Calculated properties

| crystal | space group | system | theory | remark | result |
|---|---|---|---|---|---|
| intermetallic Hf2CoSn | P2_1/m | (010) surface, 3.6 Å film | SevenNet-0 (machine-learned potential) | - | surface energy 1.58 J/m² |
| HBiSe2O6 | Cmc2_1 | nanosheet, 1 layer | PBEsol+D3(BJ) | doubtful | ionization energy 6.32 eV |
| Sr2HfSnO6 (strontium hafnium tin oxide) | P2_1/c | substitutional Sc impurity at the Hf site, 1 in 4 | HSE06 | doubtful: it includes the strain energy of another functional's geometry | substitution energy 3.93 eV |
| strontium dioxide | Cmcm | (100) surface, 10.3 Å film | HSE12 | - | calculated band gap 4.37 eV |
| Mo3N2 (molybdenum nitride) | R-3m | - | SevenNet-0 (machine-learned potential) | without LO-TO splitting | highest zone-center phonon 582 cm⁻¹ |
| intermetallic La5Ru2Au | Fmmm | neutral Au-on-Ru antisite, 32-atom cell | PBEsol | - | density of states within about 0.4 eV of the Fermi level 0.980 states/eV per atom |
| In4GaPSb4 | Cm | (010) surface, 6.7 Å film | r2SCAN | - | mean distance to the nearest neighbour 2.652 Å; distance between the film's outermost nuclei 5.185 Å; shortest distance between two atoms 2.524 Å |
| CdHg4STe4 | Imm2 | (100) surface, 4.5 Å film | r2SCAN | - | mean distance to the nearest neighbour 2.660 Å; distance between the film's outermost nuclei 3.230 Å; shortest distance between two atoms 2.467 Å |
| Ge4STe3 | Cm | neutral S vacancy (site 1 of 2), 32-atom cell, from the pure elements | r2SCAN+rVV10 | - | formation energy 2.05 eV |
| Na2PdH4 (sodium palladium hydride) | I4/mmm | - | r2SCAN | - | lattice constant a 5.273 Å; lattice constant c 6.515 Å |
| Ba4Sc2TaSnO12 | I4/mmm | - | PBEsol | - | bulk modulus 147 GPa |
| intermetallic Ta4W5 | I4/mmm | (101) surface, 6.1 Å film | EAM (force field) | - | surface energy 2.68 J/m² |